DFT results

Formula  Symmetry  Functional  Result
tetragonal HfZnGa₂  P4/mmm, #123  DFT (PBEsol)  resistivity times mean free path, ρλ (mean over directions) 12.37 10⁻¹⁶ Ω m²; resistivity times mean free path, ρλ (in the basal plane) 12.50 10⁻¹⁶ Ω m²; resistivity times mean free path, ρλ (along c) 12.11 10⁻¹⁶ Ω m²; Poisson's ratio (Hill average) 0.251; longitudinal speed of sound in a polycrystal 4.563 km/s; transverse speed of sound in a polycrystal 2.631 km/s
tetragonal ScZn₂In  P4/mmm, #123  DFT (PBEsol)  resistivity times mean free path, ρλ (mean over directions) 9.145 10⁻¹⁶ Ω m²; resistivity times mean free path, ρλ (in the basal plane) 9.853 10⁻¹⁶ Ω m²; resistivity times mean free path, ρλ (along c) 7.997 10⁻¹⁶ Ω m²; Poisson's ratio (Hill average) 0.263; longitudinal speed of sound in a polycrystal 4.592 km/s; transverse speed of sound in a polycrystal 2.605 km/s
tetragonal YCdCu  I4mm, #107  DFT (PBEsol)  resistivity times mean free path, ρλ (mean over directions) 11.25 10⁻¹⁶ Ω m²; resistivity times mean free path, ρλ (in the basal plane) 10.83 10⁻¹⁶ Ω m²; resistivity times mean free path, ρλ (along c) 12.20 10⁻¹⁶ Ω m²; Poisson's ratio (Hill average) 0.336; longitudinal speed of sound in a polycrystal 3.918 km/s; transverse speed of sound in a polycrystal 1.948 km/s
tetragonal Hf₂MoRu  P4/mmm, #123  DFT (PBEsol)  resistivity times mean free path, ρλ (mean over directions) 7.406 10⁻¹⁶ Ω m²; resistivity times mean free path, ρλ (in the basal plane) 6.869 10⁻¹⁶ Ω m²; resistivity times mean free path, ρλ (along c) 8.778 10⁻¹⁶ Ω m²; Poisson's ratio (Hill average) 0.310; longitudinal speed of sound in a polycrystal 4.754 km/s; transverse speed of sound in a polycrystal 2.493 km/s
tetragonal Nb₂PtAu  I4/mmm, #139  DFT (PBEsol)  resistivity times mean free path, ρλ (mean over directions) 8.363 10⁻¹⁶ Ω m²; resistivity times mean free path, ρλ (in the basal plane) 7.587 10⁻¹⁶ Ω m²; resistivity times mean free path, ρλ (along c) 10.51 10⁻¹⁶ Ω m²; Poisson's ratio (Hill average) 0.318; longitudinal speed of sound in a polycrystal 4.902 km/s; transverse speed of sound in a polycrystal 2.532 km/s
rhombohedral BaAuZnIn  R3m, #160  DFT (PBEsol)  resistivity times mean free path, ρλ (mean over directions) 16.54 10⁻¹⁶ Ω m²; resistivity times mean free path, ρλ (in the basal plane) 14.86 10⁻¹⁶ Ω m²; resistivity times mean free path, ρλ (along c) 21.39 10⁻¹⁶ Ω m²; Poisson's ratio (Hill average) 0.328; longitudinal speed of sound in a polycrystal 3.044 km/s; transverse speed of sound in a polycrystal 1.539 km/s
cubic TiPdAuIn  F4̄3m, #216  DFT (PBEsol)  resistivity times mean free path, ρλ (mean over directions) 12.88 10⁻¹⁶ Ω m²
tetragonal TiTaMoRu  P4mm, #99  DFT (PBEsol)  resistivity times mean free path, ρλ (mean over directions) 8.241 10⁻¹⁶ Ω m²; resistivity times mean free path, ρλ (in the basal plane) 7.488 10⁻¹⁶ Ω m²; resistivity times mean free path, ρλ (along c) 10.32 10⁻¹⁶ Ω m²; Poisson's ratio (Hill average) 0.330; longitudinal speed of sound in a polycrystal 5.521 km/s; transverse speed of sound in a polycrystal 2.779 km/s
Ba2CuSi  R3m  DFT (PBEsol)  resistivity times mean free path, ρλ (mean over directions) 23.52 10⁻¹⁶ Ω m²; resistivity times mean free path, ρλ (in the basal plane) 21.75 10⁻¹⁶ Ω m²; resistivity times mean free path, ρλ (along c) 28.09 10⁻¹⁶ Ω m²; Poisson's ratio (Hill average) 0.310
tetragonal HfPt₂Ag  I4/mmm, #139  DFT (PBEsol)  resistivity times mean free path, ρλ (mean over directions) 14.77 10⁻¹⁶ Ω m²; resistivity times mean free path, ρλ (in the basal plane) 19.85 10⁻¹⁶ Ω m²; resistivity times mean free path, ρλ (along c) 9.773 10⁻¹⁶ Ω m²; Poisson's ratio (Hill average) 0.317; longitudinal speed of sound in a polycrystal 4.389 km/s; transverse speed of sound in a polycrystal 2.274 km/s
tetragonal ZrTaSi  I4/mmm, #139  DFT (PBEsol)  resistivity times mean free path, ρλ (mean over directions) 14.53 10⁻¹⁶ Ω m²; resistivity times mean free path, ρλ (in the basal plane) 12.75 10⁻¹⁶ Ω m²; resistivity times mean free path, ρλ (along c) 20.17 10⁻¹⁶ Ω m²; energy relative to the P4/nmm structure -6.33 meV/atom; Poisson's ratio (Hill average) 0.324
tetragonal HfZrAuZn  P4mm, #99  DFT (PBEsol)  resistivity times mean free path, ρλ (mean over directions) 14.12 10⁻¹⁶ Ω m²; resistivity times mean free path, ρλ (in the basal plane) 12.58 10⁻¹⁶ Ω m²; resistivity times mean free path, ρλ (along c) 18.71 10⁻¹⁶ Ω m²; Poisson's ratio (Hill average) 0.403; longitudinal speed of sound in a polycrystal 3.740 km/s; transverse speed of sound in a polycrystal 1.505 km/s
rhombohedral Nb₂AlN  R3̄m, #166  DFT (PBEsol)  resistivity times mean free path, ρλ (mean over directions) 14.13 10⁻¹⁶ Ω m²; resistivity times mean free path, ρλ (in the basal plane) 10.97 10⁻¹⁶ Ω m²; resistivity times mean free path, ρλ (along c) 33.26 10⁻¹⁶ Ω m²; Poisson's ratio (Hill average) 0.415; longitudinal speed of sound in a polycrystal 5.748 km/s; transverse speed of sound in a polycrystal 2.191 km/s
tetragonal Sc₂CuAl  P4/mmm, #123  DFT (PBEsol)  resistivity times mean free path, ρλ (mean over directions) 13.86 10⁻¹⁶ Ω m²; resistivity times mean free path, ρλ (in the basal plane) 15.59 10⁻¹⁶ Ω m²; resistivity times mean free path, ρλ (along c) 11.34 10⁻¹⁶ Ω m²; Poisson's ratio (Hill average) 0.269; longitudinal speed of sound in a polycrystal 6.032 km/s; transverse speed of sound in a polycrystal 3.392 km/s
tetragonal ZrRuZn₂  P4/mmm, #123  DFT (PBEsol)  resistivity times mean free path, ρλ (mean over directions) 9.001 10⁻¹⁶ Ω m²; resistivity times mean free path, ρλ (in the basal plane) 7.775 10⁻¹⁶ Ω m²; resistivity times mean free path, ρλ (along c) 13.15 10⁻¹⁶ Ω m²; Poisson's ratio (Hill average) 0.375
hexagonal YAgSi  P6̄m2, #187  DFT (r2SCAN)  resistivity times mean free path, ρλ (mean over directions) 13.71 10⁻¹⁶ Ω m²; resistivity times mean free path, ρλ (in the basal plane) 27.23 10⁻¹⁶ Ω m²; resistivity times mean free path, ρλ (along c) 6.879 10⁻¹⁶ Ω m²; Poisson's ratio (Hill average) 0.279; longitudinal speed of sound in a polycrystal 4.766 km/s; transverse speed of sound in a polycrystal 2.640 km/s
tetragonal V₂MoAu  P4/mmm, #123  DFT (PBEsol)  resistivity times mean free path, ρλ (mean over directions) 7.802 10⁻¹⁶ Ω m²; resistivity times mean free path, ρλ (in the basal plane) 7.922 10⁻¹⁶ Ω m²; Poisson's ratio (Hill average) 0.350; longitudinal speed of sound in a polycrystal 5.242 km/s; transverse speed of sound in a polycrystal 2.520 km/s; elastic Debye temperature 345.6 K
ZrCuSn  P63/mmc  DFT (PBEsol)  resistivity times mean free path, ρλ (mean over directions) 22.14 10⁻¹⁶ Ω m²; resistivity times mean free path, ρλ (in the basal plane) 42.80 10⁻¹⁶ Ω m²; resistivity times mean free path, ρλ (along c) 11.27 10⁻¹⁶ Ω m²; energy relative to the P63mc structure 11.30 meV/atom; Poisson's ratio (Hill average) 0.271; longitudinal speed of sound in a polycrystal 5.082 km/s
rhombohedral InRhTe₂  R3̄m, #166  DFT (r2SCAN)  resistivity times mean free path, ρλ (mean over directions) 19.93 10⁻¹⁶ Ω m²; resistivity times mean free path, ρλ (in the basal plane) 14.11 10⁻¹⁶ Ω m²; resistivity times mean free path, ρλ (along c) 114.8 10⁻¹⁶ Ω m²; Poisson's ratio (Hill average) 0.415
rhombohedral MoSiC₂  R3m, #160  DFT (PBEsol)  resistivity times mean free path, ρλ (mean over directions) 18.85 10⁻¹⁶ Ω m²; resistivity times mean free path, ρλ (in the basal plane) 15.12 10⁻¹⁶ Ω m²; resistivity times mean free path, ρλ (along c) 37.23 10⁻¹⁶ Ω m²; Poisson's ratio (Hill average) 0.308; longitudinal speed of sound in a polycrystal 8.138 km/s; transverse speed of sound in a polycrystal 4.283 km/s
tetragonal ZrAgAl  I4mm, #107  DFT (PBEsol)  resistivity times mean free path, ρλ (mean over directions) 15.83 10⁻¹⁶ Ω m²; resistivity times mean free path, ρλ (in the basal plane) 14.36 10⁻¹⁶ Ω m²; resistivity times mean free path, ρλ (along c) 19.92 10⁻¹⁶ Ω m²; Poisson's ratio (Hill average) 0.294; longitudinal speed of sound in a polycrystal 5.186 km/s; transverse speed of sound in a polycrystal 2.801 km/s
rhombohedral YZrN₂  R3̄m, #166  DFT (PBEsol)  resistivity times mean free path, ρλ (mean over directions) 11.67 10⁻¹⁶ Ω m²; resistivity times mean free path, ρλ (in the basal plane) 12.04 10⁻¹⁶ Ω m²; resistivity times mean free path, ρλ (along c) 10.99 10⁻¹⁶ Ω m²; Poisson's ratio (Hill average) 0.210; longitudinal speed of sound in a polycrystal 8.002 km/s; transverse speed of sound in a polycrystal 4.848 km/s
MgSc2Zn  P4mm  DFT (PBEsol)  resistivity times mean free path, ρλ (mean over directions) 11.38 10⁻¹⁶ Ω m²; resistivity times mean free path, ρλ (in the basal plane) 9.174 10⁻¹⁶ Ω m²; resistivity times mean free path, ρλ (along c) 21.89 10⁻¹⁶ Ω m²; Poisson's ratio (Hill average) 0.237; longitudinal speed of sound in a polycrystal 5.435 km/s; transverse speed of sound in a polycrystal 3.189 km/s
tetragonal TiGaAl₂  I4/mmm, #139  DFT (PBEsol)  resistivity times mean free path, ρλ (mean over directions) 14.18 10⁻¹⁶ Ω m²; resistivity times mean free path, ρλ (in the basal plane) 13.58 10⁻¹⁶ Ω m²; resistivity times mean free path, ρλ (along c) 15.56 10⁻¹⁶ Ω m²; Poisson's ratio (Hill average) 0.190; longitudinal speed of sound in a polycrystal 7.072 km/s; transverse speed of sound in a polycrystal 4.375 km/s
tetragonal Ca₂LaNi  P4mm, #99  DFT (PBEsol)  resistivity times mean free path, ρλ (mean over directions) 19.93 10⁻¹⁶ Ω m²; resistivity times mean free path, ρλ (in the basal plane) 17.70 10⁻¹⁶ Ω m²; resistivity times mean free path, ρλ (along c) 26.66 10⁻¹⁶ Ω m²; Poisson's ratio (Hill average) 0.311; longitudinal speed of sound in a polycrystal 3.502 km/s; transverse speed of sound in a polycrystal 1.836 km/s
tetragonal ScHfP₂  P4/mmm, #123  DFT (PBEsol)  resistivity times mean free path, ρλ (mean over directions) 13.03 10⁻¹⁶ Ω m²; resistivity times mean free path, ρλ (in the basal plane) 13.26 10⁻¹⁶ Ω m²; resistivity times mean free path, ρλ (along c) 12.57 10⁻¹⁶ Ω m²; Poisson's ratio (Hill average) 0.244; longitudinal speed of sound in a polycrystal 5.947 km/s; transverse speed of sound in a polycrystal 3.462 km/s
MoAg2Cu  I4/mmm  DFT (PBEsol)  resistivity times mean free path, ρλ (mean over directions) 13.08 10⁻¹⁶ Ω m²; resistivity times mean free path, ρλ (in the basal plane) 12.75 10⁻¹⁶ Ω m²; resistivity times mean free path, ρλ (along c) 13.78 10⁻¹⁶ Ω m²; Poisson's ratio (Hill average) 0.363; longitudinal speed of sound in a polycrystal 4.796 km/s; transverse speed of sound in a polycrystal 2.225 km/s
tetragonal MgNi₂Al  P4/mmm, #123  DFT (PBEsol)  resistivity times mean free path, ρλ (mean over directions) 7.765 10⁻¹⁶ Ω m²; resistivity times mean free path, ρλ (in the basal plane) 7.519 10⁻¹⁶ Ω m²; resistivity times mean free path, ρλ (along c) 8.311 10⁻¹⁶ Ω m²; Poisson's ratio (Hill average) 0.310; longitudinal speed of sound in a polycrystal 5.924 km/s; transverse speed of sound in a polycrystal 3.110 km/s
Ti2InAl  P4/mmm  DFT (PBEsol)  resistivity times mean free path, ρλ (mean over directions) 10.81 10⁻¹⁶ Ω m²; resistivity times mean free path, ρλ (in the basal plane) 8.020 10⁻¹⁶ Ω m²; resistivity times mean free path, ρλ (along c) 35.69 10⁻¹⁶ Ω m²; Poisson's ratio (Hill average) 0.257; longitudinal speed of sound in a polycrystal 5.923 km/s; transverse speed of sound in a polycrystal 3.387 km/s
NbRuMo  P3m1  DFT (PBEsol)  resistivity times mean free path, ρλ (mean over directions) 5.645 10⁻¹⁶ Ω m²; resistivity times mean free path, ρλ (in the basal plane) 5.851 10⁻¹⁶ Ω m²; resistivity times mean free path, ρλ (along c) 5.275 10⁻¹⁶ Ω m²; Poisson's ratio (Hill average) 0.331; longitudinal speed of sound in a polycrystal 6.093 km/s; transverse speed of sound in a polycrystal 3.062 km/s
rhombohedral MgSrPdAg  R3m, #160  DFT (PBEsol)  resistivity times mean free path, ρλ (mean over directions) 15.57 10⁻¹⁶ Ω m²; resistivity times mean free path, ρλ (in the basal plane) 13.75 10⁻¹⁶ Ω m²; resistivity times mean free path, ρλ (along c) 21.20 10⁻¹⁶ Ω m²; Poisson's ratio (Hill average) 0.274; longitudinal speed of sound in a polycrystal 3.630 km/s; transverse speed of sound in a polycrystal 2.025 km/s
tetragonal NiInCu₂  I4̄m2, #119  DFT (PBEsol)  resistivity times mean free path, ρλ (mean over directions) 7.415 10⁻¹⁶ Ω m²; resistivity times mean free path, ρλ (in the basal plane) 7.713 10⁻¹⁶ Ω m²; resistivity times mean free path, ρλ (along c) 6.882 10⁻¹⁶ Ω m²; Poisson's ratio (Hill average) 0.373; longitudinal speed of sound in a polycrystal 4.643 km/s; transverse speed of sound in a polycrystal 2.086 km/s